Simulation summary

1. amorphous SiO2 with 4.1 OH/nm², reaction [C2H2O2]H* + RuO4 → [C2H2O2]ORuO2(OH)* at a full inhibitor layer of acetic acid (bound by AcOH + OH* → C2H3O2* + H2O; 3.4 per nm²), 1.45 nm² supercell, gas pressure 10 Pa: transition-state theory on HSE06-D3(BJ)//r2SCAN+rVV10 (remark: not checked against measurements; one patch of a glass that a learned potential made; the slab has a lower form; with estimated vibrations) Arrhenius parameter Ea for the rate constant from the adsorbed state at 250 °C 1.38 eV, log10(k/s⁻¹) from the adsorbed state at 250 °C -2.0, log10(k_rev/s⁻¹) at 250 °C -13.4, log10 of the probability of reaction per gas-surface collision at 250 °C -12.9